First-principles data

α-AlF3(01-12) at its sixfold site, reaction Al* + 3 F* + 3 Hacnac(g) → Al vacancy + Al(acnac)3(g) + 3 HF(g) (acnac = 4-iminopent-2-en-2-olate) at a top Al atom (originally bonded to 6 F), 1.92 nm² cell
functional: ωB97M-V//r2SCAN+rVV10
remark: r2SCAN+rVV10 missed its lab check on which materials etch
net reaction energy per atom removed: 5.02 eV